Ag2HgSiSe2Te2 (C2) by vdW-DF2 → calculated energy of the lowest unoccupied state relative to the highest occupied state 0.174 eV
ordered Ga0.875Al0.125Se (P3m1), neutral Ga monovacancy (site 2 of 7), 48-atom cell by LDA → calculated energy of the lowest unoccupied state relative to the highest occupied state 0.000 eV
gamma-magnesium orthogermanate, Si substitutional on O, 1 in 32 by rVV10 → calculated energy of the lowest unoccupied state relative to the highest occupied state 0.332 eV
Pb2AuI7 (P-1), neutral I self-interstitial, 30-atom cell by HSE → calculated energy of the lowest unoccupied state relative to the highest occupied state 0.000 eV